Computed values

Q: What does DFT-r2SCAN give for ordered Hf<sub>0.2</sub>Ti<sub>0.8</sub>N (R-3m, no. 166)?
A: The theoretical density is 7.36 g/cm^3, the ΔE vs. competing phases is 30 meV/atom, the energy of cohesion is 6.81 eV atom⁻¹ and the DOS(E<sub>F</sub>) is 0.41 per eV per atom.

Q: What does DFT-r2SCAN give for Re3Os (P63/mmc)?
A: The phonon-limited resistivity along the most conductive direction at 300 K is 11.54 micro-ohm cm.

Task: estimate the DFT-r2SCAN result for K<sub>2</sub>P<sub>2</sub>Pd (Cmcm, no. 63).
Answer: total magnetic moment per atom 0.00 μB/atom

Task: estimate the r2SCAN+rVV10 result for H<sub>2</sub>NSbSe (Immm, no. 71).
Answer: total magnetic moment per atom 0.00 μB/atom